Computed values

r2SCAN meta-GGA gives H at the coincidence interface of Cu(111) with N-terminated wurtzite AlN(000-1) (one solute atom per 0.72 nm², matched at 13:9 surface cells, rotated by 13.9°, AlN strained by -2.2% and -2.2%) (remark: not checked against measurements; an idealized interface, with no sites tried inside the AlN; the cell's two interfaces act on each other across the thin layer; the fracture surfaces are metastable; the conductor would break within itself first; includes a transfer of charge that parted faces wouldn't have) a free-surface segregation energy (interstitial, bulk Cu reference, solute on the AlN fracture face, negative = binding) of -3.00 eV.